Simulation summary

r2SCAN meta-GGA run on α-Na2PtO3 (space group C2/c) finished: elastic tensor component C44 = 56.8 GPa, elastic tensor component C55 = 56.3 GPa, elastic tensor component C66 = 72.2 GPa, elastic tensor component C15 = 19.5 GPa, elastic tensor component C25 = -18.0 GPa, elastic tensor component C35 = 0.8 GPa
r2SCAN+rVV10 run on orthorhombic CrIS (space group Pmmn, No. 59) finished: net magnetization = 1.0 μ_B/atom